Computed values

- R-3m PtCoO2(01-12) on Fd-3m ZnGa2O4(110): r²SCAN+rVV10 shortest interfacial contact distance 1.92 angstrom, interface dipole -0.570 eV
- cubic Al(111)/orthorhombic RuGa2(111) interface, coincidence cell 3: r²SCAN+rVV10 shortest interfacial contact distance 2.53 angstrom, interface dipole -0.431 eV
- cubic Au(100)/cubic KF(100) interface: r²SCAN+rVV10 shortest interfacial contact distance 2.68 angstrom, interface dipole 1.24 eV
- hexagonal Nd(0001)/trigonal HfS2(0001) interface: r²SCAN+rVV10 shortest interfacial contact distance 2.82 angstrom, interface dipole -1.77 eV
- cubic Au(110)/orthorhombic BaZnF4(010) interface: r²SCAN+rVV10 shortest interfacial contact distance 2.46 angstrom, interface dipole 0.945 eV
- P63/mmc Tc(10-11) on Pbca HfO2(010): r²SCAN+rVV10 shortest interfacial contact distance 2.02 angstrom, interface dipole 0.755 eV
- hexagonal V2AlC(0001)/monoclinic AlGa3N4(010) [wurtzite (11-20)] interface: r²SCAN+rVV10 shortest interfacial contact distance 2.17 angstrom, interface dipole 1.44 eV
- orthorhombic PtSi(100)/cubic BeS(111)B interface: r²SCAN+rVV10 shortest interfacial contact distance 2.26 angstrom, interface dipole 0.476 eV
- orthorhombic ScSi(010)/cubic Cu3NbS4(110) interface: r²SCAN+rVV10 shortest interfacial contact distance 2.32 angstrom, interface dipole -3.28 eV
- P63/mmc Tl(10-10) on I4/mmm Sr3Ti2O7(001): r²SCAN+rVV10 shortest interfacial contact distance 2.61 angstrom, interface dipole 1.55 eV
- Fm-3m Al(100) on P6322 CaTa4O11(10-12): r²SCAN+rVV10 shortest interfacial contact distance 1.78 angstrom, interface dipole 0.335 eV
- cubic LaMg(100)/cubic CaF2(111) interface: r²SCAN+rVV10 shortest interfacial contact distance 2.60 angstrom, interface dipole 0.917 eV